| Compound | Symmetry | Method | Net moment [μB per atom] |
|---|---|---|---|
| triclinic Li2BiSe3 | No. 2 | r2SCAN | 0.00 |
| monoclinic Pt5B2 | No. 15 | r2SCAN | 0.00 |